Calculated properties

| crystal | system | method | remark | result |
|---|---|---|---|---|
| acetylacetone (enol) adsorbed on Si(111), with one CH3 on each top Si atom | coverage 0.87 per nm², intact | r2SCAN+rVV10 | - | Bader net charge on the adsorbed molecule or its fragments -0.01 e; vacuum level shift ΔE_vac due to adsorption -0.13 eV |
| SiH adsorbed on the Mo(110) surface | - | rev-vdW-DF2 | - | net adsorbate charge (Bader partitioning of the electron density) -0.33 e; adsorbate-induced work function change, one adsorbate per 1.12 nm² 0.04 eV; highest harmonic vibrational frequency of the adsorbate 2080 cm-1 |
| CHCCHCHCCHC adsorbed on the Ru(10-11) surface | - | rev-vdW-DF2 | - | net adsorbate charge (Bader partitioning of the electron density) -1.63 e; adsorbate-induced work function change, one adsorbate per 0.93 nm² -0.77 eV; highest harmonic vibrational frequency of the adsorbate 3043 cm-1 |
| AlMe3 adsorbed on bare α-Al2O3(1-102) | coverage 0.82 × 10¹⁴ cm⁻², molecular state | r2SCAN+rVV10 | - | Bader net charge on the adsorbed molecule or its fragments 0.03 e; vacuum level shift ΔE_vac due to adsorption -0.16 eV |
| Ta(HN(CH3)2)(N(CH3)2)2N adsorbed on N-terminated ε-TaN(10-11) | - | rev-vdW-DF2 | - | net adsorbate charge (Bader partitioning of the electron density) -0.21 e; adsorbate-induced work function change, one adsorbate per 1.96 nm² -1.00 eV; highest harmonic vibrational frequency of the adsorbate 3043 cm-1 |
| CH3C(C)CH3 adsorbed on the W(110) surface | - | rev-vdW-DF2 | - | net adsorbate charge (Bader partitioning of the electron density) -0.99 e; adsorbate-induced work function change, one adsorbate per 1.14 nm² -0.45 eV; highest harmonic vibrational frequency of the adsorbate 3006 cm-1 |
| Ti(N(CH3)2)2(CH3)Cl adsorbed on Al-terminated γ-TiAl(110) | - | rev-vdW-DF2 | - | net adsorbate charge (Bader partitioning of the electron density) -1.74 e; adsorbate-induced work function change, one adsorbate per 1.37 nm² -0.48 eV; highest harmonic vibrational frequency of the adsorbate 3056 cm-1 |
| CF3COOH adsorbed on amorphous SiO2 with 4.1 F per nm² | coverage 0.69 × 10¹⁴ cm⁻², molecular state | r2SCAN+rVV10 | one small patch, and a learned potential made the glass; the surface is metastable, as it has a lower form | Bader net charge on the adsorbed molecule or its fragments -0.03 e; vacuum level shift ΔE_vac due to adsorption 0.23 eV |